Calculations on α-Ga$_2$O$_3$ (R-3c) doped with Nb on 3.12% of the Ga sites (1.3×10²¹ cm⁻³) (periodically repeated neutral dopants, lattice constants fixed at the undoped r2SCAN values, no SOC) with DFT-r2SCAN (remark: not checked against measurements; dopant states pin the Fermi level, so the carrier count is an estimate) yield a second-lowest minority-spin Nb d conduction-band level, mean energy above the VBM of 6.29 eV, an E$_{bottom}$ of the second-lowest minority-spin Nb d level in the CB measured from the VBM of 6.19 eV, an upper edge of the second-lowest minority-spin Nb d level in the conduction band relative to the VBM of 6.40 eV, a fractional occupancy of the second-lowest Nb d-derived level in the conduction band, minority spin of 0.0 % and a Nb projection of the second-lowest Nb d level in the minority-spin conduction band of 64 %.